Ba3 O7 Ti2 [#42] | r2SCAN | εs 36